Simulation summary

compound	space group	case	theory	remark	result
Pnma CsPbBr3(010) on I-42d CdSnP2(100)	-	-	r²SCAN+rVV10	-	interface separation energy 0.416 J m⁻²; shortest interfacial contact distance 2.72 Å; interface dipole -0.0240 eV
P21/m TiS3(10-1) on Fm-3m Rb2S(110)	-	-	r²SCAN+rVV10 with HSE06 band edges	-	band offset VBM(TiS3) − VBM(Rb2S) 0.157 eV; band offset CBM(TiS3) − CBM(Rb2S) -1.72 eV
MgZn2Te3	Cc	-	r2SCAN	-	magnetic moment per atom 0.0 μB per atom
Zr5Si3(10-10) on CaS(100)	-	-	r²SCAN+rVV10	this method failed a lab check: work of separation	interface separation energy 1.33 J m⁻²
monolayer PdSe2 on Cr(100)	-	-	r²SCAN+rVV10	the sheet didn't stay whole	unrelaxed W_sep 5.85 J m⁻²; interface distance d 1.38 Å; contact work function 4.13 eV; sheet-induced vacuum level shift 1.36 eV
R-3c Ba3W2O9(01-12) on Cmcm Ta3N5(001)	-	-	r²SCAN+rVV10 with HSE06 band edges	-	band offset VBM(Ba3W2O9) − VBM(Ta3N5) -2.40 eV; band offset CBM(Ba3W2O9) − CBM(Ta3N5) 0.289 eV
Ag/In2AsP(001) metal-semiconductor junction	-	-	r2SCAN	-	interface energy 0.710 J m⁻²
film of CsO(011) on rhombohedral Al2O3(01-12), fit 3	-	-	r²SCAN+rVV10 with HSE06 band edges	-	band offset VBM(CsO) − VBM(Al2O3) 5.68 eV; band offset CBM(CsO) − CBM(Al2O3) 0.715 eV
Y2ZrN3	C2/m	-	r2SCAN	-	average volume per atom 14 Å³ per atom
two-layer YCBr slab	-	-	r²SCAN+rVV10	this method failed a lab check: normal stiffness	layer-breathing force constant per unit area (K_z) 41.5 GPa/nm
Bi4Ge3O12(100) on Rb2O(100)	-	-	r²SCAN+rVV10	-	interface separation energy 1.05 J m⁻²; shortest interfacial contact distance 2.06 Å; interface dipole 3.57 eV
monolayer α-In2Se3 (octahedral In down) on Cu(110)	-	-	r²SCAN+rVV10	-	unrelaxed W_sep 1.39 J m⁻²; interface distance d 2.18 Å; contact work function 4.47 eV; sheet-induced vacuum level shift -0.551 eV
C2/c Cu6Sn5(110) on Fm-3m LiH(100)	-	-	r²SCAN+rVV10	this method failed a lab check: work of separation	interface separation energy 0.753 J m⁻²
film of RbAu(110) on GaAs(110)	-	-	r²SCAN+rVV10 with HSE06 band edges	-	band offset VBM(RbAu) − VBM(GaAs) 0.00961 eV; band offset CBM(RbAu) − CBM(GaAs) -1.12 eV
K2S(110) on Si(100), fit 4	-	-	r²SCAN+rVV10	-	interface separation energy 1.10 J m⁻²; shortest interfacial contact distance 2.18 Å; interface dipole -2.57 eV
DyH2(111) on CaHCl(001)	-	-	r²SCAN+rVV10	-	shortest interfacial contact distance 2.81 Å; interface dipole 0.344 eV
film of CsBr(110) on Gd3NbO7(100)	-	-	r²SCAN+rVV10 with HSE06 band edges	4f levels left out	band offset VBM(CsBr) − VBM(Gd3NbO7) 0.00733 eV; band offset CBM(CsBr) − CBM(Gd3NbO7) 1.31 eV
Sb2Te(0001) on V(111)	-	-	r²SCAN+rVV10	-	interface separation energy 3.00 J m⁻²; shortest interfacial contact distance 2.64 Å; contact potential difference V_CPD 0.178 eV
P63/mmc Mg(10-10) on I41/amd YSi2(103)	-	-	r²SCAN+rVV10	-	interface separation energy 1.37 J m⁻²; shortest interfacial contact distance 2.56 Å; contact potential difference V_CPD -0.693 eV
Re(0001) on Nd2O2Se(0001)	-	-	r²SCAN+rVV10	-	shortest interfacial contact distance 1.97 Å; interface dipole 2.09 eV
MoSi2(001)/AlSb(110) stack	-	-	r²SCAN+rVV10 with HSE06 band edges	this method failed a lab check: a barrier's change between two metals on one substrate	Schottky barrier height for electrons 1.18 eV; Schottky barrier height for holes 0.371 eV
Na(110) on TaNi2(112), fit 4	-	-	r²SCAN+rVV10	-	interface separation energy 1.68 J m⁻²; shortest interfacial contact distance 2.74 Å; contact potential difference V_CPD -1.53 eV
RbSmO2(10-14) on CuGaS2(110)	-	-	r²SCAN+rVV10	-	interface separation energy 0.786 J m⁻²; shortest interfacial contact distance 1.82 Å; interface dipole -2.31 eV
BaZnO2 (barium zinc oxide)	P3_121	(01-12) surface	r2SCAN	-	γ_surf 0.8 J m⁻²